Simulation summary

| compound | symmetry | system | theory | remark | volume [Å³/atom] |
|---|---|---|---|---|---|
| Pb4SeTe3 | P4/mmm | -3% biaxial strain in the (110) plane | MACE-MPA-0 (machine-learned potential) | - | 32.5 |
| LaBiIn2O6 | Imm2 | - | r2SCAN | - | 14.0 |
| tantalum dioxyfluoride | Imma | - | HSE06 | - | 15.1 |
| SrCaYAgSe4 | P2/m | - | rev-vdW-DF2 | - | 26.4 |
| germanium diselenide | C222 | - | optB88-vdW | - | 27.8 |
| PtCu3 | Pm-3m | - | PBEsol | - | 12.3 |
| Cd3In2GaP3Se3 | Cm | at 2 GPa | LDA | - | 24.4 |
| ordered In0.5Ga0.25Al0.25P | Amm2 | - | PET-OMAD-S (machine-learned potential) | - | 22.7 |
| ScHfRu2 | Immm | - | r2SCAN+rVV10 | - | 16.3 |
| KH4WNS4 | I-4 | - | PET-MAD-S 1.6+D3(BJ) (machine-learned potential) | - | 19.6 |
| Ga2AlBN4 | P-42m | -0.75% (001) biaxial strain | SOGGA | - | 9.4 |
| Zr2Al | I4/mcm | - | PBEsol | - | 20.4 |
| Cd4SnS3Se2 | Imm2 | - | HISS | - | 22.0 |
| Mo2AuC | R3m | - | r2SCAN | - | 13.8 |
| ZrAgGa2 | P4/mmm | at 1.5 GPa | vdW-DF3-opt1 | - | 17.0 |
| Hf3Nb3Au2 | R32 | - | HSE06 | - | 18.9 |
| ordered Sn0.4Ge0.2Si0.4 | R-3m | -1.6% (0001) biaxial strain | LDA | - | 25.0 |
| TiMo2Si6 | C222 | - | r2SCAN | - | 13.5 |
| ordered Hg0.2Zn0.8Te | R3m | -1.5% [1-100] uniaxial strain | r2SCAN+D4 | - | 29.3 |
| V3MoW | Cmcm | - | HSE06 | - | 14.0 |
| ordered Sr2SeBr0.5Cl1.5 | Cm | - | r2SCAN | - | 31.5 |
| ordered LaCo2Sb1.5As0.5 | Amm2 | - | HSE06 | doubtful: it relaxed to a cell whose proportions differ from the given one's by over 8% | 21.4 |
| Ti3Mo3Ge2Si | P-62m | +2% [0001] uniaxial strain | PBEsol | - | 15.2 |
| TiRhPt | Imm2 | - | HSE06 | - | 14.8 |
| ordered In0.5Ga0.5As0.25Sb0.25P0.5 | Pm | at 1 GPa | r2SCAN+SOC | - | 25.2 |
| TiIrRhGa | I-4m2 | - | SOGGA | - | 13.9 |
| NbMn4Mg | F-43m | - | LDA | doubtful | 12.3 |
| Bi3SbTe6 | Cm | - | rVV10 | - | 36.4 |
| zirconium dialuminide | P6/mmm | -3% [1-100] uniaxial strain | r2SCAN | - | 17.7 |
| Th2NAsO | P3m1 | +0.5% (0001) biaxial strain | r2SCAN+D3(BJ)-ATM | - | 19.9 |
| Y3Sb2Te | P-3m1 | - | PBEsol | - | 28.5 |
| Ti2W5 | R-3m | - | HSE06 | - | 15.8 |